Relaxed structures from a DFT study of a regular O atom near the interface of SiO2 on Si(110)

They can include metastable forms and reference structures, such as a clean host or a free molecule. Learned potentials proposed many of the starting structures, and made any amorphous part.

A reaction's end (H7O73Si152, charge +1), relaxed in r2SCAN:
232
Lattice="10.8886 0 0 0 11.5491 0 -0.1241 0.8352 31.0585" pbc="T T T"
Si 1.527 4.098 0.534
Si 1.505 0.316 0.605
Si 7.929 2.159 0.622
Si 7.966 6.083 0.634
Si 2.87 6.047 0.677
Si 1.443 7.899 0.668
Si 2.729 9.869 0.697
Si 6.634 0.209 0.831
Si 2.909 2.2 0.764
Si 6.677 4.135 0.843
Si 8.075 9.926 0.804
Si 6.695 8.036 0.858
Si 9.509 2.2 2.425
Si 0.034 4.116 2.431
Si 9.526 6.041 2.444
Si 0.018 0.298 2.486
Si 0 7.958 2.547
Si 9.549 9.909 2.616
Si 4.076 6.041 2.695
Si 3.998 9.884 2.686
Si 5.35 0.249 2.759
Si 4.058 2.206 2.784
Si 5.405 4.119 2.777
Si 5.387 7.994 2.774
Si 8.189 2.195 4.44
Si 8.193 6.042 4.45
Si 1.3 0.281 4.498
Si 1.294 4.127 4.468
Si 1.304 7.964 4.526
Si 8.186 9.899 4.549
Si 6.823 0.27 4.569
Si 2.641 2.206 4.612
Si 6.842 4.12 4.59
Si 2.659 6.043 4.552
Si 6.834 7.97 4.595
Si 2.641 9.897 4.573
Si 10.86 0.274 6.445
Si 9.505 2.195 6.407
Si 10.853 4.125 6.416
Si 9.502 6.05 6.419
Si 5.429 0.276 6.47
Si 4.063 2.203 6.485
Si 5.437 4.122 6.482
Si 4.064 6.042 6.453
Si 5.429 7.969 6.486
Si 10.859 7.967 6.464
Si 4.061 9.898 6.463
Si 9.513 9.896 6.481
Si 8.141 2.198 8.341
Si 1.341 4.124 8.343
Si 1.349 0.272 8.367
Si 6.78 0.273 8.393
Si 2.704 2.201 8.398
Si 6.785 4.123 8.402
Si 2.709 6.045 8.378
Si 8.137 6.052 8.351
Si 1.35 7.969 8.381
Si 6.776 7.973 8.415
Si 2.709 9.895 8.396
Si 8.137 9.896 8.39
Si 4.063 2.2 10.318
Si 9.509 2.195 10.261
Si -0.025 4.128 10.266
Si 5.424 4.124 10.322
Si 4.066 6.049 10.306
Si 9.506 6.054 10.271
Si -0.011 7.972 10.31
Si 5.423 7.975 10.346
Si 4.061 9.895 10.332
Si 9.513 9.892 10.3
Si -0.018 11.819 10.292
Si 5.417 11.819 10.311
Si 2.687 2.2 12.223
Si 8.138 2.187 12.179
Si 1.338 4.133 12.192
Si 6.793 4.125 12.234
Si 2.707 6.054 12.223
Si 8.148 6.056 12.2
Si 8.16 9.894 12.224
Si 1.341 11.818 12.224
Si 6.787 11.806 12.219
Si 1.345 7.977 12.252
Si 6.785 7.982 12.277
Si 2.706 9.9 12.266
Si 4.07 2.181 14.121
Si 9.516 2.18 14.075
Si -0.047 4.11 14.093
Si 4.089 6.06 14.139
Si 9.511 6.065 14.112
Si 9.522 9.9 14.145
Si 5.426 11.826 14.14
Si 5.415 4.107 14.151
Si -0.006 7.979 14.19
Si 5.415 8 14.222
Si 4.043 9.912 14.225
Si -0.004 11.82 14.153
Si 1.396 4.051 15.939
Si 8.234 2.207 16.021
Si 6.81 4.101 16.043
Si 2.626 6.013 15.969
Si 8.11 6.048 15.997
Si 8.131 9.947 16.038
Si 6.8 11.873 16.043
Si 2.765 2.152 16.06
Si 1.314 11.838 16.119
Si 1.292 7.968 16.181
Si 6.79 8.018 16.155
Si 2.678 9.895 16.183
H 4.398 7.193 17.704
Si 9.509 5.938 17.835
Si 9.624 2.325 17.945
Si 0.163 4.181 17.875
Si 3.869 5.71 17.909
Si 4.109 2.209 18.008
Si 5.523 4.079 18.016
Si 10.679 7.963 18.032
Si 9.425 9.967 17.969
Si 5.498 11.87 17.996
Si -0.047 11.826 18.067
Si 5.48 8.239 18.163
Si 3.985 10.106 18.173
O 8.557 2.76 19.13
O 8.585 5.521 19.145
H 3.239 2.225 19.221
O 1.012 4.327 19.301
O 3.102 5.905 19.319
O 8.487 10.067 19.33
O 6.443 11.754 19.336
O 6.368 4.154 19.425
O 0.869 11.627 19.419
O 6.016 7.634 19.583
O 3.16 10.359 19.575
Si 7.962 4.143 19.738
Si 1.894 5.312 20.242
Si 0.298 7.934 20.314
Si 7.419 10.851 20.257
Si 1.777 10.69 20.385
O 1.107 9.269 20.744
O 1.052 6.569 20.792
H 9.872 7.97 20.978
O 6.604 9.697 21.049
Si 6.074 8.172 21.133
O 8.318 4.111 21.281
O 8.101 11.861 21.309
O 2.507 4.502 21.472
O 4.596 8.198 21.792
O 1.947 11.473 21.766
O 6.979 7.199 22.067
O 3.114 2.097 22.386
O 4.964 3.981 22.362
Si 3.372 3.684 22.545
Si 8.744 4.601 22.745
Si 7.714 0.83 22.8
O 6.629 2.018 22.778
O 9.188 6.167 22.784
Si 2.096 0.987 22.976
O 9.984 3.727 23.261
Si 8.098 7.271 23.271
O 0.727 1.707 23.446
Si 6.096 3.412 23.391
Si 4.424 8.329 23.407
O 8.401 8.868 23.421
O 9.052 1.274 23.556
O 7.377 4.381 23.603
O 7.014 11.164 23.567
O 3.188 9.277 23.772
Si 10.222 2.293 23.985
O 4.114 6.852 24.009
O 5.813 8.92 24.01
O 2.948 4.056 24.068
Si 7.22 9.709 24.195
O 2.696 11.773 24.271
O 0.773 10.094 24.612
H 0.324 9.256 24.748
O 5.352 3.262 24.83
O 7.833 6.849 24.83
Si 2.372 10.263 24.774
Si 3.908 3.792 25.362
Si 3.614 6.689 25.549
O 10.124 2.528 25.587
O 2.01 6.945 25.641
O 7.589 9.908 25.752
O 10.294 7.166 25.908
O 9.083 4.884 26.12
O 4.021 5.227 26.112
Si 8.816 6.48 26.075
O 3.266 2.672 26.311
O 2.845 10.005 26.303
H 6.71 12.255 26.28
O 4.376 7.847 26.366
Si 0.808 7.023 26.719
Si 9.46 3.439 26.751
Si 6.773 10.883 26.783
O 5.296 10.29 26.944
Si 4.07 9.276 27.069
O 8.117 2.801 27.401
O 8.135 7.041 27.422
O 1.366 1.294 27.572
Si 2.644 2.264 27.735
O 0.869 5.736 27.664
O 1.022 8.288 27.686
O 10.466 3.573 28.015
O 7.475 10.844 28.237
O 9.858 12.012 28.344
O 2.172 3.614 28.504
O 9.69 9.408 28.495
O 3.732 1.465 28.632
Si 0.791 4.449 28.614
O 3.86 8.899 28.63
O 7.371 4.953 28.704
Si 0.535 12.111 28.747
O 5.917 2.837 28.845
Si 7.439 3.354 28.768
Si 7.415 6.551 28.779
O 5.908 7.146 28.858
Si 0.363 9.167 28.854
O 1.113 10.604 28.92
Si 8.932 10.788 28.884
Si 4.76 7.992 29.633
Si 4.802 2.047 29.694
O 8.293 2.909 30.085
O 8.296 6.983 30.083
O 0.668 1.325 30.173
O 0.558 4.867 30.159
O 0.479 8.495 30.317
O 3.763 6.991 30.428
O 5.532 0.884 30.548
O 8.858 10.871 30.492
H 3.549 10.704 30.616
O 4.01 3.029 30.707
O 5.514 8.993 30.652
H 5.59 5.031 30.773

A reaction's end (H7O73Si152, charge +1), relaxed in r2SCAN:
232
Lattice="10.8886 0 0 0 11.5491 0 -0.1241 0.8352 31.0585" pbc="T T T"
Si 1.527 4.086 0.542
Si 1.512 0.312 0.604
Si 7.932 2.153 0.624
Si 7.968 6.076 0.649
Si 2.868 6.036 0.682
Si 1.445 7.893 0.66
Si 2.733 9.863 0.691
Si 6.638 0.203 0.829
Si 2.914 2.194 0.77
Si 6.681 4.127 0.846
Si 8.083 9.924 0.804
Si 6.702 8.032 0.862
Si 9.513 2.191 2.424
Si 0.036 4.106 2.433
Si 9.534 6.033 2.446
Si 0.023 0.291 2.482
Si 0.006 7.952 2.541
Si 9.555 9.902 2.614
Si 4.078 6.035 2.695
Si 4.001 9.877 2.681
Si 5.355 0.24 2.757
Si 4.065 2.198 2.786
Si 5.406 4.112 2.776
Si 5.388 7.989 2.77
Si 8.193 2.186 4.435
Si 8.198 6.034 4.444
Si 1.305 0.274 4.491
Si 1.299 4.117 4.464
Si 2.662 6.035 4.549
Si 1.31 7.957 4.518
Si 8.191 9.891 4.543
Si 6.829 0.261 4.564
Si 2.646 2.197 4.608
Si 6.848 4.113 4.584
Si 6.841 7.963 4.584
Si 2.644 9.89 4.567
Si -0.023 0.266 6.436
Si 9.51 2.186 6.4
Si 10.859 4.115 6.41
Si 4.07 6.033 6.444
Si 9.511 6.041 6.408
Si 5.434 0.267 6.462
Si 4.071 2.194 6.477
Si 5.443 4.113 6.472
Si -0.023 7.959 6.454
Si 5.433 7.961 6.467
Si 4.067 9.89 6.453
Si 9.521 9.888 6.471
Si 8.146 2.188 8.331
Si 1.349 4.112 8.334
Si 8.144 6.041 8.333
Si 1.357 0.265 8.355
Si 6.787 0.263 8.381
Si 2.713 2.191 8.387
Si 6.791 4.113 8.388
Si 2.714 6.034 8.366
Si 1.358 7.96 8.368
Si 6.786 7.963 8.385
Si 2.716 9.887 8.385
Si 8.144 9.888 8.375
Si 9.514 2.184 10.25
Si 9.516 6.041 10.246
Si 4.074 2.188 10.303
Si -0.018 4.113 10.254
Si 5.432 4.113 10.305
Si 4.072 6.035 10.29
Si -0.006 7.962 10.293
Si 5.425 7.964 10.3
Si 4.069 9.888 10.32
Si 9.525 9.886 10.279
Si -0.01 11.812 10.277
Si 5.429 11.811 10.3
Si 2.701 2.186 12.207
Si 8.155 2.181 12.175
Si 1.346 4.111 12.178
Si 6.798 4.109 12.217
Si 2.705 6.036 12.201
Si 8.159 6.034 12.17
Si 1.352 7.964 12.231
Si 6.811 7.972 12.203
Si 8.173 9.893 12.201
Si 1.348 11.812 12.209
Si 6.798 11.802 12.209
Si 2.707 9.891 12.251
Si 4.068 2.168 14.114
Si 9.526 2.177 14.081
Si 0.001 4.092 14.105
Si 5.419 4.091 14.131
Si 4.082 6.035 14.111
Si 9.548 6.035 14.062
Si 5.383 7.983 14.093
Si 9.551 9.896 14.11
Si 0.012 11.822 14.145
Si 5.426 11.814 14.123
Si 0.005 7.965 14.169
Si 4.035 9.91 14.214
Si 6.946 7.972 15.812
Si 8.148 5.967 15.938
Si 8.212 2.181 16.014
Si 1.455 4.085 15.962
Si 6.78 4.068 16.042
Si 2.705 6.052 16.004
Si 8.16 9.956 16.004
Si 6.778 11.841 16.037
Si 2.778 2.15 16.064
Si 1.317 11.843 16.121
Si 1.3 7.957 16.153
Si 2.664 9.89 16.18
H 6.053 8.118 17.195
Si 9.515 5.934 17.806
Si 9.606 2.32 17.927
Si 0.161 4.166 17.864
Si 4.127 2.162 18.007
Si 5.475 4.083 18.016
Si 3.974 5.889 17.957
Si 10.692 7.95 18.01
Si 9.425 9.941 17.961
Si 5.482 11.786 18.005
Si -0.072 11.822 18.059
Si 3.924 10.044 18.208
Si 5.007 7.914 18.425
O 8.567 2.771 19.129
O 8.55 5.529 19.086
H 3.233 2.172 19.204
O 0.935 4.285 19.33
O 3.039 5.845 19.305
O 8.509 10.05 19.332
O 6.444 11.7 19.332
O 6.358 4.137 19.411
O 0.782 11.626 19.452
O 3.085 10.403 19.578
Si 7.95 4.155 19.715
O 5.95 7.613 19.715
Si 1.85 5.276 20.238
Si 0.273 7.912 20.305
Si 7.441 10.831 20.262
Si 1.708 10.694 20.406
O 1.014 6.544 20.787
O 1.065 9.255 20.752
H 9.83 7.945 20.936
O 6.656 9.692 21.1
Si 6.057 8.201 21.227
O 8.328 4.171 21.255
O 8.112 11.867 21.297
O 2.456 4.477 21.483
O 1.889 11.464 21.795
O 4.571 8.298 21.859
O 6.922 7.208 22.171
O 4.935 3.983 22.344
O 3.105 2.081 22.392
Si 3.347 3.673 22.542
O 6.628 2.038 22.736
Si 8.73 4.634 22.733
Si 7.711 0.847 22.781
O 9.169 6.201 22.812
Si 2.069 0.991 22.99
O 9.962 3.754 23.26
Si 8.077 7.287 23.331
O 0.712 1.738 23.445
Si 6.081 3.422 23.362
O 9.04 1.299 23.546
Si 4.4 8.38 23.474
O 8.378 8.884 23.475
O 7.354 4.402 23.575
O 7.009 11.193 23.565
O 3.138 9.288 23.847
Si 10.205 2.32 23.979
O 4.117 6.881 24.034
O 2.941 4.051 24.07
O 5.783 8.982 24.082
Si 7.205 9.753 24.229
O 2.661 11.792 24.298
O 0.737 10.132 24.704
O 5.351 3.26 24.808
Si 2.338 10.295 24.837
O 7.813 6.851 24.88
H 0.284 9.299 24.852
Si 3.913 3.791 25.354
O 10.114 2.539 25.584
Si 3.607 6.688 25.566
O 2 6.919 25.654
O 7.588 9.977 25.779
O 10.288 7.167 25.919
O 9.078 4.887 26.144
O 4.031 5.223 26.109
Si 8.814 6.481 26.105
H 6.632 0.737 26.331
O 3.283 2.671 26.312
O 4.342 7.853 26.398
O 2.842 10.047 26.358
Si 0.802 7.019 26.73
Si 9.458 3.437 26.759
Si 6.75 10.914 26.824
O 5.3 10.268 27.005
Si 4.053 9.28 27.11
O 8.116 2.796 27.407
O 8.148 7.049 27.455
O 1.374 1.297 27.567
Si 2.651 2.268 27.732
O 0.848 5.747 27.694
O 1.02 8.298 27.679
O 10.47 3.562 28.018
O 7.475 10.884 28.267
O 9.867 12.025 28.348
O 2.176 3.62 28.496
O 9.689 9.422 28.492
O 3.732 1.466 28.636
Si 0.788 4.443 28.622
O 7.375 4.95 28.713
O 3.838 8.887 28.666
Si 0.545 12.117 28.745
Si 7.44 3.351 28.773
Si 7.416 6.548 28.798
O 5.917 2.837 28.85
O 5.907 7.139 28.868
Si 0.362 9.174 28.851
O 1.115 10.608 28.923
Si 8.94 10.804 28.892
Si 4.759 7.98 29.649
Si 4.803 2.046 29.697
O 8.296 2.903 30.088
O 8.298 6.978 30.101
O 0.683 1.333 30.17
O 0.555 4.845 30.17
O 0.479 8.494 30.31
O 3.774 6.967 30.444
O 5.532 0.882 30.549
O 8.88 10.874 30.502
H 3.554 10.701 30.612
O 4.011 3.03 30.71
O 5.516 8.985 30.659
H 5.598 5.026 30.773

A reaction's end (H7O73Si152, charge +1), relaxed in HSE06:
232
Lattice="10.8886 0 0 0 11.5491 0 -0.1241 0.8352 31.0585" pbc="T T T"
Si 1.512 0.313 0.638
Si 1.529 4.093 0.55
Si 7.93 2.165 0.652
Si 2.87 6.046 0.692
Si 7.963 6.085 0.652
Si 1.445 7.899 0.692
Si 2.732 9.866 0.732
Si 2.911 2.2 0.791
Si 8.062 9.93 0.82
Si 6.628 0.217 0.856
Si 6.678 4.137 0.87
Si 6.689 8.035 0.875
Si 9.51 2.201 2.449
Si 0.032 4.117 2.444
Si 0.016 0.298 2.507
Si 9.524 6.041 2.459
Si -0.003 7.958 2.563
Si 9.547 9.909 2.625
Si 4.076 6.041 2.71
Si 4 9.883 2.715
Si 5.348 0.25 2.783
Si 4.062 2.209 2.806
Si 5.406 4.122 2.8
Si 5.384 7.993 2.791
Si 1.3 0.282 4.513
Si 8.19 2.196 4.457
Si 1.292 4.128 4.477
Si 8.194 6.043 4.462
Si 1.304 7.964 4.537
Si 6.827 0.27 4.584
Si 2.638 2.208 4.625
Si 6.845 4.122 4.608
Si 2.657 6.044 4.563
Si 6.836 7.97 4.607
Si 2.638 9.897 4.593
Si 8.187 9.899 4.558
Si 9.507 2.196 6.417
Si 10.853 4.127 6.423
Si 9.504 6.051 6.426
Si 5.429 0.276 6.478
Si 10.859 0.275 6.454
Si 4.064 2.204 6.492
Si 5.436 4.123 6.491
Si 4.065 6.043 6.459
Si 5.429 7.97 6.494
Si 10.859 7.968 6.472
Si 4.063 9.898 6.473
Si 9.514 9.897 6.487
Si 8.14 2.199 8.344
Si 1.343 4.125 8.344
Si 1.351 0.273 8.371
Si 6.781 0.274 8.396
Si 2.705 2.202 8.4
Si 6.786 4.124 8.405
Si 2.709 6.046 8.38
Si 8.137 6.053 8.352
Si 1.353 7.97 8.383
Si 6.778 7.974 8.419
Si 2.71 9.896 8.401
Si 8.137 9.897 8.392
Si 4.065 2.2 10.315
Si 9.511 2.196 10.259
Si -0.024 4.129 10.263
Si 5.423 4.125 10.319
Si 4.068 6.05 10.303
Si 9.508 6.056 10.266
Si -0.011 7.973 10.307
Si 5.424 7.976 10.345
Si 4.064 9.896 10.332
Si 9.515 9.893 10.297
Si -0.018 11.819 10.289
Si 5.418 11.82 10.31
Si 2.686 2.201 12.213
Si 8.138 2.188 12.172
Si 1.34 4.134 12.184
Si 6.796 4.126 12.225
Si 2.707 6.056 12.216
Si 8.149 6.058 12.191
Si 1.347 7.979 12.243
Si 8.162 9.894 12.218
Si 1.343 11.817 12.216
Si 6.79 11.806 12.212
Si 6.788 7.982 12.272
Si 2.707 9.901 12.26
Si 4.072 2.181 14.104
Si 9.52 2.18 14.06
Si -0.045 4.112 14.08
Si 5.414 4.109 14.134
Si 4.09 6.063 14.127
Si 9.514 6.067 14.097
Si 9.522 9.899 14.137
Si -0.004 11.819 14.141
Si 5.427 11.826 14.128
Si -0.004 7.981 14.177
Si 5.415 8.001 14.212
Si 4.045 9.912 14.215
Si 1.405 4.052 15.918
Si 2.771 2.153 16.039
Si 8.237 2.206 16.001
Si 6.819 4.1 16.012
Si 2.627 6.017 15.954
Si 8.109 6.051 15.974
Si 8.126 9.945 16.025
Si 6.803 11.875 16.026
Si 6.786 8.015 16.146
Si 1.321 11.84 16.097
Si 1.291 7.971 16.165
Si 2.677 9.896 16.166
H 4.364 7.209 17.706
Si 9.512 5.937 17.806
Si 9.632 2.329 17.917
Si 0.169 4.184 17.85
Si 3.88 5.703 17.89
Si 4.121 2.213 17.979
Si 5.539 4.076 17.98
Si 10.671 7.966 18.009
Si 9.425 9.976 17.951
Si -0.042 11.831 18.039
Si 5.5 11.869 17.977
Si 5.468 8.235 18.156
Si 3.981 10.113 18.154
O 8.577 2.76 19.109
O 8.593 5.514 19.113
H 3.255 2.239 19.192
O 1.01 4.329 19.277
O 3.123 5.861 19.304
O 8.502 10.091 19.317
O 6.439 11.743 19.316
O 6.383 4.146 19.384
O 0.87 11.638 19.392
O 6.001 7.64 19.577
O 3.156 10.377 19.551
Si 7.972 4.139 19.708
Si 1.898 5.303 20.221
Si 7.421 10.856 20.242
Si 0.305 7.934 20.286
Si 1.771 10.7 20.358
O 1.075 6.577 20.749
O 1.107 9.274 20.697
H 9.889 7.96 20.969
O 6.618 9.692 21.025
Si 6.079 8.174 21.127
O 8.317 4.114 21.253
O 8.083 11.868 21.301
O 2.483 4.5 21.466
O 1.916 11.47 21.749
O 4.608 8.206 21.796
O 6.985 7.205 22.061
O 4.933 3.952 22.346
O 3.064 2.092 22.366
Si 3.342 3.671 22.535
Si 8.721 4.593 22.724
Si 7.694 0.818 22.795
O 6.61 2.005 22.781
O 9.174 6.154 22.776
Si 2.057 0.979 22.963
O 9.944 3.707 23.255
Si 8.096 7.263 23.272
O 0.688 1.69 23.44
Si 6.07 3.401 23.375
Si 4.432 8.332 23.409
O 8.404 8.856 23.424
O 6.998 11.143 23.547
O 9.023 1.258 23.566
O 7.343 4.383 23.563
O 3.213 9.298 23.769
Si 10.19 2.281 23.986
O 4.09 6.864 24.008
O 5.827 8.895 24.018
O 2.932 4.041 24.06
Si 7.224 9.7 24.191
O 2.672 11.777 24.255
O 0.791 10.067 24.62
H 0.361 9.221 24.738
O 5.336 3.262 24.817
O 7.844 6.84 24.832
Si 2.385 10.266 24.772
Si 3.895 3.789 25.351
Si 3.599 6.691 25.548
O 10.098 2.526 25.586
O 1.998 6.945 25.658
O 7.601 9.921 25.74
O 10.289 7.15 25.937
O 9.065 4.877 26.132
O 4.008 5.226 26.092
Si 8.809 6.471 26.088
O 3.261 2.676 26.312
O 2.874 10.017 26.297
H 6.694 12.254 26.271
O 4.366 7.84 26.368
Si 0.804 7.026 26.743
Si 9.457 3.439 26.761
Si 6.784 10.884 26.776
O 5.321 10.267 26.952
Si 4.084 9.271 27.071
O 8.128 2.803 27.438
O 8.121 7.031 27.432
O 1.385 1.292 27.604
Si 2.656 2.272 27.743
O 0.881 5.755 27.701
O 1.014 8.299 27.698
O 10.483 3.586 28.004
O 7.501 10.86 28.219
O 9.88 12.014 28.378
O 2.181 3.622 28.502
O 9.698 9.417 28.529
O 3.755 1.489 28.635
Si 0.801 4.452 28.624
O 3.875 8.895 28.631
O 7.379 4.955 28.732
Si 7.453 3.36 28.802
Si 7.412 6.55 28.797
Si 0.555 12.108 28.777
O 5.933 2.846 28.887
O 5.905 7.136 28.878
Si 0.37 9.172 28.877
O 1.126 10.602 28.945
Si 8.94 10.797 28.9
Si 4.761 7.989 29.645
Si 4.807 2.06 29.717
O 8.303 2.923 30.122
O 8.287 6.985 30.102
O 0.689 1.314 30.204
O 0.571 4.848 30.173
O 0.493 8.5 30.336
O 3.756 7 30.442
O 8.826 10.88 30.501
O 5.525 0.898 30.577
O 4 3.031 30.725
O 5.514 8.983 30.666
H 3.553 10.702 30.653
H 5.588 5.027 30.804

A reaction's end (H7O73Si152, charge +1), relaxed in HSE06:
232
Lattice="10.8886 0 0 0 11.5491 0 -0.1241 0.8352 31.0585" pbc="T T T"
Si 1.511 0.315 0.639
Si 1.531 4.092 0.551
Si 7.93 2.165 0.655
Si 2.87 6.048 0.689
Si 7.958 6.085 0.661
Si 1.443 7.899 0.696
Si 2.729 9.867 0.736
Si 2.914 2.199 0.791
Si 8.061 9.93 0.818
Si 6.629 0.217 0.858
Si 6.675 4.136 0.873
Si 6.683 8.037 0.87
Si 0.03 4.119 2.444
Si 0.012 0.3 2.507
Si 9.507 2.203 2.453
Si 9.521 6.042 2.465
Si -0.007 7.96 2.566
Si 9.544 9.91 2.625
Si 4.072 6.042 2.709
Si 3.995 9.886 2.718
Si 5.346 0.252 2.785
Si 4.059 2.21 2.809
Si 5.402 4.123 2.803
Si 5.379 7.995 2.787
Si 1.293 0.284 4.516
Si 8.184 2.199 4.461
Si 1.286 4.13 4.48
Si 8.188 6.045 4.465
Si 1.298 7.967 4.541
Si 6.821 0.273 4.589
Si 2.632 2.209 4.627
Si 6.838 4.124 4.612
Si 2.651 6.046 4.563
Si 6.83 7.973 4.604
Si 2.632 9.9 4.596
Si 8.181 9.902 4.559
Si 9.498 2.2 6.424
Si 10.846 4.13 6.427
Si 9.496 6.054 6.43
Si 5.421 0.28 6.483
Si 10.851 0.278 6.458
Si 4.056 2.207 6.496
Si 5.428 4.127 6.495
Si 4.056 6.046 6.461
Si 5.421 7.973 6.49
Si 10.852 7.971 6.476
Si 4.055 9.902 6.477
Si 9.506 9.9 6.491
Si 1.341 0.278 8.375
Si 6.77 0.278 8.402
Si 2.696 2.205 8.405
Si 8.13 2.203 8.351
Si 1.334 4.128 8.352
Si 6.774 4.128 8.412
Si 2.7 6.05 8.383
Si 8.126 6.056 8.353
Si 1.343 7.975 8.388
Si 6.767 7.977 8.415
Si 2.701 9.902 8.405
Si 8.126 9.901 8.395
Si -0.03 0.276 10.294
Si 5.409 0.279 10.319
Si 4.05 2.204 10.324
Si 9.498 2.201 10.268
Si -0.036 4.132 10.271
Si 5.411 4.128 10.327
Si 4.055 6.054 10.308
Si 9.497 6.059 10.265
Si -0.025 7.979 10.31
Si 5.41 7.98 10.339
Si 4.053 9.903 10.338
Si 9.502 9.901 10.301
Si 2.67 2.204 12.225
Si 8.135 2.2 12.19
Si 1.324 4.137 12.196
Si 6.781 4.13 12.235
Si 2.688 6.058 12.219
Si 8.135 6.06 12.185
Si 1.33 7.983 12.247
Si 8.147 9.905 12.223
Si 1.324 11.821 12.225
Si 6.777 11.82 12.227
Si 6.781 7.99 12.257
Si 2.69 9.906 12.264
Si 4.046 2.196 14.124
Si 9.517 2.196 14.086
Si -0.035 4.13 14.114
Si 5.399 4.117 14.146
Si 4.071 6.071 14.124
Si 9.501 6.067 14.089
Si 9.494 9.898 14.15
Si 5.401 11.836 14.139
Si -0.026 7.985 14.179
Si 5.399 8 14.179
Si 4.028 9.914 14.216
Si -0.025 11.819 14.154
Si 8.076 6.039 15.947
Si 8.206 2.206 16.014
Si 1.418 4.133 15.969
Si 6.775 4.092 16.049
Si 2.697 6.08 16.016
Si 8.082 9.925 16.035
Si 6.776 11.863 16.039
Si 2.738 2.185 16.063
Si 6.731 7.992 16.131
Si 1.313 11.856 16.102
Si 1.282 7.975 16.153
Si 2.666 9.897 16.176
Si 9.448 5.974 17.804
Si 9.617 2.358 17.917
Si 0.14 4.226 17.887
Si 9.415 9.98 17.939
Si 4.091 2.177 17.999
Si 5.435 4.092 17.999
Si 4.006 5.96 17.955
Si 5.251 7.935 18.027
Si 10.664 7.975 18.005
Si -0.056 11.844 18.037
Si 5.463 11.818 17.986
Si 3.992 10.003 18.174
O 8.552 2.845 19.09
O 8.367 5.645 19.064
H 3.213 2.186 19.204
O 0.993 4.364 19.303
O 3.106 5.944 19.323
O 8.513 10.085 19.326
O 6.438 11.748 19.313
O 6.303 4.149 19.418
H 6.95 6.86 19.439
O 0.872 11.622 19.377
O 6.244 7.54 19.583
O 3.132 10.282 19.553
Si 7.896 4.188 19.69
Si 1.908 5.341 20.221
Si 7.427 10.865 20.22
Si 0.279 7.931 20.287
Si 1.758 10.675 20.347
O 1.043 9.284 20.73
O 1.05 6.587 20.782
H 9.848 7.938 20.945
O 6.607 9.69 20.996
O 8.327 4.227 21.214
Si 6.166 8.172 21.184
O 8.084 11.859 21.298
O 2.504 4.526 21.464
O 1.94 11.47 21.722
O 4.668 8.118 21.757
O 7.092 7.194 22.06
O 4.95 3.949 22.343
O 3.067 2.103 22.351
Si 3.353 3.681 22.523
Si 8.743 4.597 22.713
Si 7.705 0.805 22.796
O 6.642 2.009 22.783
O 9.245 6.143 22.833
Si 2.073 0.974 22.938
O 9.938 3.656 23.204
Si 8.177 7.264 23.308
O 0.702 1.667 23.439
Si 6.087 3.404 23.371
Si 4.457 8.296 23.377
O 8.451 8.864 23.438
O 7.36 4.391 23.545
O 6.995 11.127 23.535
O 9.039 1.211 23.575
O 3.261 9.295 23.707
Si 10.198 2.254 23.975
O 4.098 6.844 23.992
O 5.869 8.855 23.954
O 2.952 4.04 24.054
Si 7.243 9.691 24.186
O 2.7 11.761 24.222
O 0.826 10.032 24.551
H 0.4 9.187 24.69
Si 2.415 10.246 24.721
O 5.358 3.262 24.815
O 7.87 6.852 24.853
Si 3.911 3.783 25.345
Si 3.622 6.684 25.543
O 10.101 2.528 25.57
O 2.026 6.952 25.667
O 7.591 9.909 25.737
O 10.313 7.145 25.943
O 9.079 4.875 26.133
O 4.028 5.22 26.087
Si 8.835 6.469 26.109
O 2.889 9.983 26.247
H 6.712 0.706 26.257
O 3.276 2.67 26.305
O 4.411 7.839 26.335
Si 9.469 3.433 26.757
Si 0.829 7.027 26.751
Si 6.788 10.889 26.771
O 5.318 10.284 26.938
Si 4.1 9.262 27.047
O 8.141 2.799 27.438
O 8.146 7.03 27.449
O 1.394 1.291 27.599
Si 2.669 2.267 27.738
O 0.902 5.753 27.703
O 1.027 8.301 27.703
O 10.502 3.581 27.992
O 7.507 10.861 28.21
O 9.886 12.016 28.374
O 2.197 3.619 28.495
O 9.705 9.421 28.523
O 3.767 1.484 28.629
Si 0.816 4.447 28.622
O 3.884 8.88 28.603
O 7.388 4.95 28.726
Si 7.461 3.355 28.803
Si 7.42 6.545 28.806
Si 0.562 12.111 28.775
O 5.941 2.842 28.884
O 5.911 7.128 28.873
Si 0.376 9.175 28.878
O 1.133 10.604 28.94
Si 8.945 10.799 28.897
Si 4.764 7.985 29.635
Si 4.812 2.057 29.717
O 8.308 2.922 30.124
O 8.289 6.979 30.112
O 0.694 1.318 30.199
O 0.578 4.84 30.169
O 0.492 8.506 30.338
O 3.752 7.005 30.434
O 8.824 10.88 30.497
O 5.529 0.895 30.576
O 4.001 3.027 30.721
O 5.517 8.984 30.651
H 3.55 10.7 30.655
H 5.589 5.028 30.803
